First-principles data

NbPd2 [I4/mmm], (110)-oriented surface, 11.8 Å thick film; hybrid DFT (HSE06); calculated bandgap: 0.00 eV